Calculated properties

compound & symmetry & system & method & remark & result \\
\hline
clean Mo(110) & - & diethyl sulfide adsorbed, surface cell area 1.12 nm² & transition-state theory on r2SCAN+rVV10 & - & Arrhenius activation energy of molecular desorption at 250 °C 2.26 eV; log10 of the desorption prefactor of the molecularly adsorbed species in s⁻¹ at 250 °C 17.2; log10 of the molecular desorption rate constant in s⁻¹ at 150 °C -9.8; log10 of the molecular desorption rate constant in s⁻¹ at 250 °C -4.6; log10 of the molecular desorption rate constant in s⁻¹ at 350 °C -1.1; log10 of the molecular desorption rate constant in s⁻¹ at 450 °C 1.4 \\
Langmuir–Hinshelwood step Al(CH3)2* + WOCl4* → Al(CH3)2Cl* + WOCl3* on W(110) & - & - & r2SCAN+rVV10//rev-vdW-DF2 & this method puts whole depositions too far uphill & reaction energy relative to isolated adsorbed species, without coadsorbate interactions -0.87 eV \\
Ga-doped wurtzite Al0.67Sc0.33N with Ga on 16.7% of cation sites & - & stress-free, Al24Sc16Ga8N48 SQS supercell, one configuration & hybrid DFT (HSE06) & this method missed its lab check & calculated energy gap (counting any defect levels) 4.60 eV \\
RuAl & Pm-3m, #221 & vacancy-assisted nickel migration, on the Al sublattice, in a pair with one Al vacancy & optB86b-vdW on r2SCAN geometries & not checked against measurements; a lower, disordered structure isn't counted; an upper bound; activation energies built on it missed their lab check & Em (3D) 3.11 eV; peak energy of the highest impurity–vacancy exchange step, measured from the most strongly bound impurity–vacancy pair 1.57 eV \\
amorphous SiO2 with 4.1 OH per nm² & - & Cl atom (in ClHSi; bonded to Si) of the adsorbed product of the step O-H* + O-SiHCl2* → (O)2SiHCl* + HCl (earlier: SiHCl3 binds at O-H and loses Cl as HCl), coverage 0.69 per nm² & r2SCAN on r2SCAN+rVV10 geometries & one small patch, and a learned potential made the glass; the surface is metastable, as it has a lower form; the product may have lower forms & ground-state q_Bader(Cl) -0.75 e; final-state Bader charge of Cl, including the core-hole charge 0.06 e; adsorbate's uptake of Bader electrons in response to core ionisation (overstates the charge transfer) 0.15 \\
amorphous InGaZnO4 (cooled at 270 K/ps) & - & Ga atom (bonded to 5 O; to 4 O without the defect; 2.65 Å from the defect) at interstitial H (charge -1; as a hydroxyl; nearest metals Ga at 2.6 Å, Zn at 2.6 Å, Ga at 2.7 Å, Zn at 2.7 Å and In at 3.0 Å) & HSE06 on r2SCAN geometries & such values missed their lab check; a learned potential made the glass; it may ionize in a larger cell; metals trap two of the electrons, and in HSE06 such forms are almost never as stable as charge +1; includes a lasting rearrangement of the glass; the sign means little, as η is near 1 & C_Q(⁷¹Ga) 9.9 MHz \\
clean Cu(111) & - & HfCl4 adsorbed on a full inhibitor layer of benzotriazole (bound by benzotriazole → C6H4N3* + ½ H2; 4.7 per nm²), less one molecule per cell,, 1.48 nm² surface unit cell, gas-phase pressure of 10 Pa & transition-state theory on rev-vdW-DF2//r2SCAN+rVV10 & not checked against measurements; the inhibitors move aside, over an unknown barrier; with estimated vibrations & log10 θ_mol,eq (fractional, non-reactive) at 250 °C -3.0 \\
bare Si0.5Ge0.5(100), with buckled dimers (p(2×2)) & - & Ge2H6 adsorbed, 1.22 nm² cell & transition-state theory on optB88-vdW//r2SCAN+rVV10 & not checked against measurements; one random arrangement of the alloy & Arrhenius activation energy of molecular desorption at 250 °C 0.60 eV; log10 of the molecular desorption rate constant in s⁻¹ at 150 °C 8.9; log10 of the molecular desorption rate constant in s⁻¹ at 250 °C 10.3; log10 of the molecular desorption rate constant in s⁻¹ at 350 °C 11.2; log10 of the molecular desorption rate constant in s⁻¹ at 450 °C 11.9 \\
gaseous YHCl2⁺ & - & doublet, cation of: dichlorohydridoyttrium & ωB97X-D3(BJ) & - & zero-point energy EZP 0.106 eV \\
a Ga dangling bond (backed by two As and one O) near the interface of Al2O3 on Ga-terminated GaAs(001) & - & 0.8 Å into the GaAs from interface 1, the upper cation-terminated (001) face of GaAs against Al2O3, total charge 0, reaction: Ga-H → H in one of that atom's back bonds & HISS & one path at one site in one model; not checked against measurements & activation barrier in the forward direction 2.10 eV; ETS − EFS 0.38 eV; energy difference between final and initial states, E_f − Ei 1.71 eV \\
aqueous cleavage of the Si-O bond of SiF-O at a corner of the cage Si4O6, whose other corners bear H (a cluster model of SiO2) by acid hydrolysis with H3O⁺ & - & 3 added explicit waters, c(etchant) = 1 mol/L, along the associative path & ωB97M-V/SMD//B3LYP-D4 & this method missed its lab check; probably too high, as the hydronium must stay beside the bond & activation free energy at 25 °C (largest rise from the reactants or any earlier minimum) 63.7 kJ/mol; log10 of the pseudo-first-order Eyring rate constant per bond in s⁻¹ at 25 °C and 1 mol/L etchant 1.6; log_10 of the second-order transition-state theory rate constant per bond in M⁻¹ s⁻¹ (25 °C, dilute limit) 1.6 \\
Si–N bond cleavage in the silicon oxynitride cluster model Si(OSiH3)2(OH)-NHSiH3 by F⁻ in aqueous solution & - & 3 added explicit waters, c(etchant) = 1 mol/L, along the associative path & PBE0-D3(BJ)/SMD//B3LYP-D4 & this method missed its lab check & relative Gibbs energy of intermediate 3 (adduct, 25 °C, separated reactants = 0) 46.3 kJ/mol; ΔG of the product complex vs. separated reactants (25 °C) 6.8 kJ/mol \\